Calculated properties

| Compound | Space group | System | Functional | Result |
|---|---|---|---|---|
| ruthenium metal (Ru) | R3̄m | (0001) face, 4.3 Å slab | WC | near-Fermi-level density of states (DOS, window half-width ≈ 0.2 eV) 1.356 states/eV per atom |
| TiCo | Pnma | (010) face, 10.2 Å slab | HSE06 | work function Φ 4.54 eV |
| Hf2PdSi2 | Immm | Al substituting for Si, 1 in 16 | HSE06 | substitutional energy 0.96 eV |
| Ag₃Hg₂In₃Te₄Se₄ | P2 | - | r2SCAN | formation energy -0.38 eV atom⁻¹ |